At the DFT-r2SCAN level, an O atom (bonded to 4 Zn; 3.04 Å from the defect) at interstitial H (charge +1; as a hydroxyl; nearest metals Zn at 2.4 Å, In at 2.7 Å, In at 2.9 Å, Zn at 2.9 Å and In at 2.9 Å) in a-InGaZnO4 (remark: such values missed their lab check; a learned potential made the glass; includes a lasting rearrangement of the glass) shows a ¹⁷O NMR quadrupolar coupling parameter C_Q of 2.54 MHz and an electric field gradient asymmetry parameter of 0.66.